Formula	Space group	Case	Theory	Result
(001) Pr9Ga4 surface	I4/m	Pr9Ga4 termination above Pr9Ga4	r2SCAN meta-GGA	outward displacement of the outermost Ga atoms relative to the slab centre -0.25 angstrom
(100) TiSi2O6 surface	C2/c	half a plane of O termination above Si, half a plane of O and O, from the bulk band edges	r2SCAN meta-GGA	electron affinity χ 4.62 eV